Calculated properties

compound & space group & system & functional & remark & result & measured \\
\hline
MgBe$_{2}$S$_{3}$ & Cc, monoclinic & - & r2SCAN & without LO-TO splitting & highest optical phonon frequency at Γ 556 1/cm & - \\
Be$_{2}$Cd$_{3}$S$_{3}$Te$_{2}$ & R3m, rhombohedral & - & r2SCAN & - & lowest zone-center optical phonon frequency (negative if imaginary) 26.84 1/cm & - \\
MgCu$_{6}$In & P-6m2, hexagonal & - & PET-OMAD-S (machine-learned potential) & - & shear modulus (VRH average) 38.91 GPa; Young's modulus (Voigt–Reuss–Hill average) 104.8 GPa; elastic stiffness constant C$_{11}$ 154.8 GPa; elastic stiffness constant C$_{12}$ 94.38 GPa; elastic stiffness constant C$_{13}$ 80.23 GPa; elastic stiffness constant C$_{33}$ 212.4 GPa & - \\
KRbMgZn$_{2}$Se$_{4}$ & Cm, monoclinic & - & r2SCAN & - & cell volume per atom 26 Å³/atom & - \\
Nb$_{2}$TaMo & C2/m, monoclinic & - & r2SCAN & - & cell volume per atom 17 Å³/atom & - \\
AgAuSe$_{2}$ & C2/m, monoclinic & - & HISS & doubtful: it relaxed to a cell whose proportions differ from the given one's by over 8% & computed bandgap 0.8 eV & - \\
chalcopyrite AuInTe$_{2}$ & - & - & PBEsol+SOC & - & shear modulus (VRH average) 15.77 GPa; Young's modulus (Voigt–Reuss–Hill average) 42.84 GPa; elastic stiffness constant C$_{11}$ 62.93 GPa; elastic stiffness constant C$_{12}$ 43.90 GPa; elastic stiffness constant C$_{13}$ 44.11 GPa; elastic stiffness constant C$_{33}$ 62.88 GPa & - \\
Cu$_{2}$In$_{4}$SbPTe$_{4}$ & C222, orthorhombic & - & PBEsol+D3 & doubtful: it includes the strain energy of another functional's geometry & formation energy from the elements -0.2 eV atom⁻¹ & - \\
TaF$_{4}$ & I4/mmm, tetragonal & -3% biaxial strain in the (001) plane, other dimensions held & r2SCAN+D3(BJ) & without LO-TO splitting & highest optical phonon frequency at Γ 644 1/cm & - \\
Cs$_{2}$Na$_{3}$LiBiAs & Pm, monoclinic & - & HSE06 & - & lowest zone-center optical phonon frequency (negative if imaginary) 26.82 1/cm & - \\
CuAl$_{2}$ & P2/m, monoclinic & - & WC & - & computed bandgap 0.0 eV & CuAl2 (CuAl2 type, I4/mcm): band gap 0 eV (a metal, no gap) \\
Li$_{2}$TlAsBr$_{6}$ & R-3, rhombohedral & - & PBEsol & - & direction-averaged hole mass m$_{h}$ (harmonic mean) 0.530 m_0; shear modulus (VRH average) 8.76 GPa; Young's modulus (Voigt–Reuss–Hill average) 22.20 GPa; elastic stiffness constant C$_{11}$ 34.27 GPa; elastic stiffness constant C$_{12}$ 10.49 GPa & - \\